Calculated properties

crystal  space group  system  functional  Seebeck coefficient with 10²⁰ electrons per cm³ at 300 K from the bands alone [μV/K]  Seebeck coefficient with 10²⁰ holes per cm³ at 300 K from the bands alone [μV/K]
Bi2PoTe2  C2/m  temperature: 300, doping: 20  a constant relaxation time in r2SCAN with spin-orbit coupling  -77  92
NdNiSb  F-43m, No. 216  temperature: 300, doping: 20  a constant relaxation time in r2SCAN with spin-orbit coupling  -227  128
CaMg15Si8  F-43m, No. 216  temperature: 300, doping: 20  a constant relaxation time in r2SCAN  -116  204
Cs3Au3Bi2  R-3m, No. 166  temperature: 300, doping: 20  a constant relaxation time in r2SCAN with spin-orbit coupling  -115  218